## polar orthorhombic (Pca21) Hf0.5Zr0.5O2, (001) film at 0% biaxial strain, one quasi-random Hf16Zr16O64 cell
r²SCAN+rVV10 results
mean Born effective charge of Hf: 5.25 e
mean Born effective charge of Zr: 5.33 e
mean Born effective charge of O: -2.65 e